First-principles data

Task: estimate the r2SCAN meta-GGA result for Sr2CaPt7Al2 (space group R-3m).
Answer: position of the reflectivity dip 610 nm and dip reflectivity R_dip 57 %